Calculated properties

rev-vdW-DF2 predicts that an ordered monolayer of the carboxylic acid C7HF5O2 (R-COOH → RCOO* + H*, R = pentafluorophenyl, H* on a surface anion) on bare rutile SnO2(110) (3.11 molecules per nm², 2 per cell) (remark: this kind of calculation missed its lab check; sensitive to the slab's thickness) has a coating thickness t (highest atom of the surface before coating to highest atom of the monolayer, H ignored) of 6.7 Å.
rev-vdW-DF2 predicts that an ordered monolayer of the phosphonic acid C4H11O3P (R-PO(OH)2 → RPO3H* + H*, R = butyl, H* on a surface anion) on bare GaN(10-10) (2.43 molecules per nm², 2 per cell) (remark: this kind of calculation missed its lab check; protons moved, so the layer isn't quite the equation's product) has a coating thickness t (highest atom of the surface before coating to highest atom of the monolayer, H ignored) of 4.6 Å.
rev-vdW-DF2 predicts that an ordered monolayer of C6H6O (R-OH → RO* + ½ H2, R = phenyl) on clean nickel (111) surface (3.85 molecules per square nanometre, with 2 in the computational cell) (remark: this kind of calculation missed its lab check; a ring has leant over, and binds through its carbons) has a coating thickness t (highest atom of the surface before coating to highest atom of the monolayer, H ignored) of 3.8 Å.
rev-vdW-DF2 predicts that an ordered monolayer of the carboxylic acid C19H38O2 (R-COOH → RCOO* + H*, R = octadecyl, H* on a surface anion) on uncoated rutile-phase GeO<sub>2</sub>(110) (4.2 molecules per square nanometre, with 3 in the computational cell) (remark: this kind of calculation missed its lab check; sensitive to the slab's thickness) has a coating thickness t (highest atom of the surface before coating to highest atom of the monolayer, H ignored) of 18.2 Å.
rev-vdW-DF2 predicts that an ordered monolayer of the alkyne C12H5F17 (R-C≡CH → RCC* + ½ H2, R = 1H,1H,2H,2H-perfluorodecyl) on clean iridium (111) surface (3.14 molecules per square nanometre, with 2 in the computational cell) (remark: this kind of calculation missed its lab check) has a coating thickness t (highest atom of the surface before coating to highest atom of the monolayer, H ignored) of 12.9 Å.
rev-vdW-DF2 predicts that an ordered monolayer of the amine C10H6F17N (R-NH2 → RNH2*, R = 1H,1H,2H,2H-perfluorodecyl) on bare WC(0001), ending in W (2.28 molecules per square nanometre, with 1 in the computational cell) (remark: this kind of calculation missed its lab check) has a coating thickness t (highest atom of the surface before coating to highest atom of the monolayer, H ignored) of 11.0 Å.
rev-vdW-DF2 gives an ordered monolayer of the phosphonic acid C12H27O3P (R-PO(OH)2 → RPO3H* + ½ H2, R = dodecyl) on clean ruthenium (10-10) surface (3.49 molecules per square nanometre, with 2 in the computational cell) (remark: this kind of calculation missed its lab check) a coating thickness t (highest atom of the surface before coating to highest atom of the monolayer, H ignored) of 12.8 Å.
rev-vdW-DF2 predicts that an ordered monolayer of the sulfonic acid C6H6O3S (R-SO3H → RSO3* + H*, R = phenyl, H* on a surface anion) on bare RuO<sub>2</sub>(110) surface (5.1 molecules per square nanometre, with 2 in the computational cell) (remark: this kind of calculation missed its lab check; r2SCAN+rVV10's magnetism here may be an artefact; not every molecule is bonded to the surface; without spin, though the layer may be magnetic) has a coating thickness t (highest atom of the surface before coating to highest atom of the monolayer, H ignored) of 6.9 Å.
rev-vdW-DF2 predicts that an ordered monolayer of C6H6O (R-OH → RO* + H*, R = phenyl, H* on a surface anion) on bare tetragonal SrTiO3(001), TiO2-ended (2.2 molecules per square nanometre, with 2 in the computational cell) (remark: this kind of calculation missed its lab check) has a coating thickness t (highest atom of the surface before coating to highest atom of the monolayer, H ignored) of 3.7 Å.
rev-vdW-DF2 predicts that an ordered monolayer of the amine C4H11N (R-NH2 → RNH2*, R = butyl) on pristine α-Al<sub>2</sub>O<sub>3</sub>(1-102) (4.11 molecules per square nanometre, with 1 in the computational cell) (remark: this kind of calculation missed its lab check) has a coating thickness t (highest atom of the surface before coating to highest atom of the monolayer, H ignored) of 5.2 Å.
rev-vdW-DF2 predicts that an ordered monolayer of the phosphonic acid C11H25O4P (R-PO(OH)2 → RPO3H* + ½ H2, R = 11-hydroxyundecyl) on bare Ta(110) (4.35 molecules per nm², 1 per cell) (remark: this kind of calculation missed its lab check) has a coating thickness t (highest atom of the surface before coating to highest atom of the monolayer, H ignored) of 15.3 Å.
rev-vdW-DF2 gives an ordered monolayer of the carboxylic acid C9H18O2 (R-COOH → RCOO* + ½ H2, R = octyl) on clean copper (110) surface (5.58 molecules per square nanometre, with 1 in the computational cell) (remark: this kind of calculation missed its lab check) a coating thickness t (highest atom of the surface before coating to highest atom of the monolayer, H ignored) of 11.8 Å.
rev-vdW-DF2 predicts that an ordered monolayer of the silanetriol C8H20O3Si (O-H* + R-Si(OH)3 → O-Si(OH)2R* + H2O, R = octyl) on hydroxylated monoclinic-phase HfO<sub>2</sub> (001), bridging OH density 7.6 per nm² (3.79 molecules per square nanometre, with 1 in the computational cell) (remark: this kind of calculation missed its lab check; the silanes aren't cross-linked) has a coating thickness t (highest atom of the surface before coating to highest atom of the monolayer, H ignored) of 8.4 Å.
rev-vdW-DF2 gives an ordered monolayer of the sulfonic acid C10H5F17O3S (R-SO3H → RSO3* + H*, R = 1H,1H,2H,2H-perfluorodecyl, H* on a surface anion) on pristine (0001) surface of hexagonal La<sub>2</sub>O<sub>3</sub> (3.74 molecules per square nanometre, with 2 in the computational cell) (remark: this kind of calculation missed its lab check; includes a rearrangement of the surface) a coating thickness t (highest atom of the surface before coating to highest atom of the monolayer, H ignored) of 15.5 Å.
rev-vdW-DF2 gives an ordered monolayer of the amine C4H11N (R-NH2 → RNH2*, R = butyl) on bare rutile TiO2(110) (5.23 molecules per nm², 2 per cell) (remark: this kind of calculation missed its lab check; sensitive to the slab's thickness; not every molecule is bonded to the surface) a coating thickness t (highest atom of the surface before coating to highest atom of the monolayer, H ignored) of 6.1 Å.
rev-vdW-DF2 gives an ordered monolayer of the alkyne C10H18 (Si-H* + R-C≡CH → Si-CH=CHR*, R = octyl) on H/Si(110) (1 ML, on-top sites) (4.79 molecules per square nanometre, with 2 in the computational cell) (remark: this kind of calculation missed its lab check) a coating thickness t (highest atom of the surface before coating to highest atom of the monolayer, H ignored) of 11.8 Å.
rev-vdW-DF2 gives an ordered monolayer of the amine C4H11N (R-NH2 → RNH2*, R = butyl) on bare MgO(100) surface (3.25 molecules per square nanometre, with 2 in the computational cell) (remark: this kind of calculation missed its lab check) a coating thickness t (highest atom of the surface before coating to highest atom of the monolayer, H ignored) of 4.3 Å.
rev-vdW-DF2 gives an ordered monolayer of the phosphonic acid C4H11O3P (R-PO(OH)2 → RPO3H* + H*, R = butyl, H* on a surface anion) on uncoated beta-Ga<sub>2</sub>O<sub>3</sub>(010) (1.46 molecules per square nanometre, with 1 in the computational cell) (remark: this kind of calculation missed its lab check; protons moved, so the layer isn't quite the equation's product) a coating thickness t (highest atom of the surface before coating to highest atom of the monolayer, H ignored) of 3.8 Å.
rev-vdW-DF2 gives an ordered monolayer of the amine C8H19N (R-NH2 → RNH2*, R = octyl) on bare wurtzite ZnO(10-10) (4.47 molecules per nm², 3 per cell) (remark: this kind of calculation missed its lab check) a coating thickness t (highest atom of the surface before coating to highest atom of the monolayer, H ignored) of 9.2 Å.
rev-vdW-DF2 gives an ordered monolayer of C6H6O (R-OH → RO* + ½ H2, R = phenyl) on clean silver (111) surface (4.63 molecules per square nanometre, with 2 in the computational cell) (remark: this kind of calculation missed its lab check) a coating thickness t (highest atom of the surface before coating to highest atom of the monolayer, H ignored) of 5.7 Å.
rev-vdW-DF2 predicts that an ordered monolayer of the carboxylic acid C5H10O2 (R-COOH → RCOO* + H*, R = butyl, H* on a surface anion) on bare AlN(10-10) (3.24 molecules per nm², 1 per cell) (remark: this kind of calculation missed its lab check) has a coating thickness t (highest atom of the surface before coating to highest atom of the monolayer, H ignored) of 5.1 Å.
rev-vdW-DF2 gives an ordered monolayer of the phosphonic acid C18H39O3P (R-PO(OH)2 → RPO3H* + ½ H2, R = octadecyl) on clean tungsten (110) surface (3.54 molecules per square nanometre, with 1 in the computational cell) (remark: this kind of calculation missed its lab check) a coating thickness t (highest atom of the surface before coating to highest atom of the monolayer, H ignored) of 18.1 Å.
rev-vdW-DF2 gives an ordered monolayer of the phosphonic acid C7H9O3P (R-PO(OH)2 → RPO3H* + ½ H2, R = benzyl) on clean platinum (111) surface (5 molecules per square nanometre, with 2 in the computational cell) (remark: this kind of calculation missed its lab check) a coating thickness t (highest atom of the surface before coating to highest atom of the monolayer, H ignored) of 8.4 Å.
rev-vdW-DF2 predicts that an ordered monolayer of the aminosilane C12H29NSi (O-H* + R-SiMe2(NMe2) → O-SiMe2R* + HNMe2, R = octyl) on 4H-SiC(0001), with one OH on each top Si atom (3.05 molecules per nm², 1 per cell) (remark: this kind of calculation missed its lab check; on the hexagonally stacked one of this polytype's two terraces) has a coating thickness t (highest atom of the surface before coating to highest atom of the monolayer, H ignored) of 9.2 Å.